Computed values

## YAlO3 (Imma), -1.5% uniaxial strain along [100]
GLLB-SC results
mean electron effective mass: 0.81 m_e

## GeSi3O8 (Cmmm), -1.5% biaxial strain in the (001) plane
GLLB-SC results
mean electron effective mass: 0.48 m_e

## ordered Ga0.5Al1.5O3 (R3), -1.2% isotropic strain within the (0001) plane
DFT (PBE) results
mean electron effective mass: 0.38 m_e

## α-quartz silica
DFT (PBE) results
mean electron effective mass: 0.51 m_e
experimental value: SiO2 (amorphous): electron mass = 0.5 m_e (film, tunnelling effective mass, thermally grown thin oxide, Fowler-Nordheim tunnelling)